DFT results

r2SCAN predicts that PdCu2AgAu [C2/m] has an average Pd Bader charge of -0.19 e, an average Cu Bader charge of 0.26 e, an average Ag Bader charge of 0.06 e and an average Au Bader charge of -0.39 e.
r2SCAN+U predicts that trigonal PuNpKBr6 [P-31c] has an average K Bader charge of 0.87 e, an average Np Bader charge of 1.96 e, an average Pu Bader charge of 1.56 e and an average Br Bader charge of -0.73 e.
r2SCAN gives rhombohedral Ga6Ge5 [R-3c] an average Ga Bader charge of 0.34 e and an average Ge Bader charge of -0.40 e.
r2SCAN gives rhombohedral Rh3Sr2Ge [R-3m] an average Sr Bader charge of 1.26 e, an average Rh Bader charge of -0.77 e and an average Ge Bader charge of -0.22 e.
r2SCAN predicts that cubic ZnRhLa4 [F-43m] has an average La Bader charge of 0.76 e, an average Rh Bader charge of -1.92 e and an average Zn Bader charge of -1.09 e.
r2SCAN+rVV10 predicts that C5H5AuClNO [P-1] has an average N Bader charge of -1.29 e, an average H Bader charge of 0.26 e, an average Au Bader charge of 0.23 e, an average C Bader charge of 0.30 e, an average O Bader charge of -1.15 e and an average Cl Bader charge of -0.59 e.
r2SCAN gives cubic GaRuCoTa [F-43m] an average Ta Bader charge of 1.26 e, an average Co Bader charge of -0.31 e, an average Ru Bader charge of -1.16 e and an average Ga Bader charge of 0.22 e.
r2SCAN gives tetragonal ZnAu2Mg2 [P4/mbm] an average Mg Bader charge of 1.60 e, an average Au Bader charge of -1.70 e and an average Zn Bader charge of 0.19 e.